scalar-relativistic Hartree-Fock gives a single gas-phase pair of neutral N and Nb atoms (lowest electronic state found, classical scattering by the repulsive part of the potential, by centre-of-mass energy) (remark: not checked against measurements) a diffusion cross section at 100 eV of 2.50 Å², a diffusion cross section at 300 eV of 1.53 Å², a diffusion cross section at 1000 eV of 0.739 Å² and a diffusion cross section at 3000 eV of 0.326 Å².

scalar-relativistic ωB97M-V gives a single gas-phase pair of neutral Mg and Sr atoms (lowest electronic state found, classical scattering by the repulsive part of the potential, by centre-of-mass energy) (remark: not checked against measurements) a diffusion cross section at 100 eV of 3.83 Å², a diffusion cross section at 300 eV of 2.03 Å², a diffusion cross section at 1000 eV of 0.984 Å² and a diffusion cross section at 3000 eV of 0.449 Å².

scalar-relativistic MP2 gives a single gas-phase pair of neutral Co and Tc atoms (lowest electronic state found, classical scattering by the repulsive part of the potential, by centre-of-mass energy) (remark: not checked against measurements; less sure, as one determinant describes the pair poorly; far from CCSD(T), as second order isn't enough) a diffusion cross section at 100 eV of 3.59 Å², a diffusion cross section at 300 eV of 2.36 Å², a diffusion cross section at 1000 eV of 1.36 Å² and a diffusion cross section at 3000 eV of 0.734 Å².

scalar-relativistic LDA predicts that a single gas-phase pair of neutral Ca and Xe atoms (lowest electronic state found, classical scattering by the repulsive part of the potential, by centre-of-mass energy) (remark: not checked against measurements) has a diffusion cross section at 100 eV of 5.20 Å², a diffusion cross section at 300 eV of 3.01 Å², a diffusion cross section at 1000 eV of 1.47 Å² and a diffusion cross section at 3000 eV of 0.731 Å².

scalar-relativistic CCSD(T) gives the Al + Al system (two neutral atoms in free space) (lowest electronic state found, classical scattering by the repulsive part of the potential, by centre-of-mass energy) (remark: not checked against measurements) a diffusion cross section at 100 eV of 2.59 Å², a diffusion cross section at 300 eV of 1.39 Å², a diffusion cross section at 1000 eV of 0.608 Å² and a diffusion cross section at 3000 eV of 0.239 Å².

scalar-relativistic MP2 predicts that a single gas-phase pair of neutral Zn and Te atoms (lowest electronic state found, classical scattering by the repulsive part of the potential, by centre-of-mass energy) (remark: not checked against measurements) has a diffusion cross section at 100 eV of 4.39 Å² and a diffusion cross section at 300 eV of 2.85 Å².

scalar-relativistic Hartree-Fock gives an isolated pair of neutral C and Os atoms (lowest electronic state found, classical scattering by the repulsive part of the potential, by centre-of-mass energy) (remark: not checked against measurements) a diffusion cross section at 100 eV of 2.59 Å², a diffusion cross section at 300 eV of 1.60 Å², a diffusion cross section at 1000 eV of 0.803 Å² and a diffusion cross section at 3000 eV of 0.377 Å².

scalar-relativistic CCSD(T) gives an isolated pair of neutral Na and Kr atoms (lowest electronic state found, classical scattering by the repulsive part of the potential, by centre-of-mass energy) (remark: not checked against measurements) a diffusion cross section at 100 eV of 3.34 Å², a diffusion cross section at 300 eV of 1.84 Å², a diffusion cross section at 1000 eV of 0.907 Å² and a diffusion cross section at 3000 eV of 0.408 Å².

scalar-relativistic PBE0 predicts that an isolated pair of neutral K and Os atoms (lowest electronic state found, classical scattering by the repulsive part of the potential, by centre-of-mass energy) (remark: not checked against measurements) has a diffusion cross section at 100 eV of 4.19 Å², a diffusion cross section at 300 eV of 2.64 Å², a diffusion cross section at 1000 eV of 1.46 Å² and a diffusion cross section at 3000 eV of 0.761 Å².

scalar-relativistic LDA predicts that a single gas-phase pair of neutral Zn and Cd atoms (lowest electronic state found, classical scattering by the repulsive part of the potential, by centre-of-mass energy) (remark: not checked against measurements) has a diffusion cross section at 100 eV of 4.41 Å², a diffusion cross section at 300 eV of 2.80 Å², a diffusion cross section at 1000 eV of 1.51 Å² and a diffusion cross section at 3000 eV of 0.806 Å².

scalar-relativistic r2SCAN predicts that an isolated pair of neutral Cr and Tl atoms (lowest electronic state found, classical scattering by the repulsive part of the potential, by centre-of-mass energy) (remark: not checked against measurements) has a diffusion cross section at 100 eV of 4.82 Å², a diffusion cross section at 300 eV of 2.95 Å², a diffusion cross section at 1000 eV of 1.63 Å² and a diffusion cross section at 3000 eV of 0.886 Å².

scalar-relativistic MP2 predicts that a single gas-phase pair of neutral Rb and Ir atoms (lowest electronic state found, classical scattering by the repulsive part of the potential, by centre-of-mass energy) (remark: not checked against measurements) has a diffusion cross section at 100 eV of 4.91 Å², a diffusion cross section at 300 eV of 3.26 Å², a diffusion cross section at 1000 eV of 1.89 Å² and a diffusion cross section at 3000 eV of 1.04 Å².

scalar-relativistic CCSD(T) predicts that an isolated pair of neutral Be and Ni atoms (lowest electronic state found, classical scattering by the repulsive part of the potential, by centre-of-mass energy) (remark: not checked against measurements) has a diffusion cross section at 100 eV of 1.62 Å², a diffusion cross section at 300 eV of 0.889 Å², a diffusion cross section at 1000 eV of 0.375 Å² and a diffusion cross section at 3000 eV of 0.150 Å².

scalar-relativistic MP2 gives a single gas-phase pair of neutral K and Ag atoms (lowest electronic state found, classical scattering by the repulsive part of the potential, by centre-of-mass energy) (remark: not checked against measurements) a diffusion cross section at 100 eV of 4.07 Å², a diffusion cross section at 300 eV of 2.48 Å², a diffusion cross section at 1000 eV of 1.35 Å² and a diffusion cross section at 3000 eV of 0.667 Å².

scalar-relativistic Hartree-Fock predicts that a single gas-phase pair of neutral He and Ar atoms (lowest electronic state found, classical scattering by the repulsive part of the potential, by centre-of-mass energy) (remark: the same calculation in r2SCAN missed its lab check on noble gases' repulsion below 80 eV) has a diffusion cross section at 100 eV of 1.29 Å², a diffusion cross section at 300 eV of 0.569 Å², a diffusion cross section at 1000 eV of 0.191 Å² and a diffusion cross section at 3000 eV of 0.0553 Å².

scalar-relativistic PBE0 gives a single gas-phase pair of neutral Co and Ba atoms (lowest electronic state found, classical scattering by the repulsive part of the potential, by centre-of-mass energy) (remark: not checked against measurements) a diffusion cross section at 100 eV of 4.12 Å², a diffusion cross section at 300 eV of 2.70 Å², a diffusion cross section at 1000 eV of 1.54 Å² and a diffusion cross section at 3000 eV of 0.816 Å².